triclinic Fe2Co3NiPd2 (space group #2) was studied in DFT-HSE06, where its total magnetic moment per atom equals 1.7 Bohr magnetons per atom.
Within WC, monoclinic CdPbAsP(010) surface (space group #9) (slab thickness = 12.9 Å) is found to have an electron affinity of 4.6 eV.
Within optB88-vdW, orthorhombic LaPdGaAl2 (space group #44) (remark: doubtful: it includes the strain energy of another functional's geometry) is found to have a ΔEf of -0.7 eV atom⁻¹.
The point defect H_i (q = 0) in tetragonal ordered Ge0.9Si0.1 (space group #82) (Si-rich limit, 40-atom supercell) was studied in DFT-r2SCAN (remark: doubtful), where its formation enthalpy equals 1.6 eV.